Simulation summary

| Compound | Space group | Case | Theory | Average O–Al bond length over 2 bonds to the defect O [Å] |
|---|---|---|---|---|
| wurtzite AlN | #186 | O at the N position neighboring Sc at the Al position, Cs geometry, charge q = -1 | RPBE at r²SCAN's lattice | 1.782 |